Formula & Space group & Functional & L* value & a* & b* coordinate in CIELAB colour space & Chroma (C*$_{ab}$) \\
\hline
monoclinic La$_{4}$Sb$_{2}$PS & P2/m, #10 & r²SCAN+rVV10 & 63 & -1 & -4 & 4 \\